DFT results

r2SCAN meta-GGA run on CrB-type NbB in Cmcm, orthorhombic, shear strain of +1.5% between the [001] and [010] directions (remark: without LO-TO splitting) finished: maximum zone-center phonon frequency (no LO-TO splitting) = 611 1/cm
Stillinger-Weber (force field) run on Cd3Hg2SeTe4 in I-4m2, tetragonal finished: G_VRH = 18.38 GPa, modulus of elasticity (Hill average) = 48.42 GPa, stiffness matrix element C11 = 71.06 GPa, stiffness matrix element C12 = 26.92 GPa, stiffness matrix element C13 = 34.70 GPa, stiffness matrix element C33 = 62.37 GPa
DFT (PBEsol) run on Cs2SN2 in R-3m, rhombohedral finished: frequency of the lowest Γ-point optical mode (negative values denote imaginary frequencies) = 62.93 1/cm
PET-OMat-S (machine-learned potential) run on Ni3Ge in P63/mmc, -1.2% uniaxial strain along [1-100] (remark: without LO-TO splitting) finished: maximum zone-center phonon frequency (no LO-TO splitting) = 294 1/cm
DD-RSH-CAM run on ScGaAl2N4 in Pm, monoclinic, -1% (100) biaxial strain finished: theoretical band gap = 4.92 eV
DFT (PBEsol) run on AlLuO3 in P-6m2, hexagonal finished: static k value = 10.6 [experimental value: AlLuO3 (hexagonal): static permittivity = 10 (film, accumulation capacitance)]
DFT (PBEsol) run on BaLu2ZnSe5 in I4/mcm, tetragonal finished: ΔHf = -1.55 eV atom⁻¹
EAM (force field) run on TiAu5 in Cmmm, at 15 GPa finished: cell volume per atom = 16.0 Å³/atom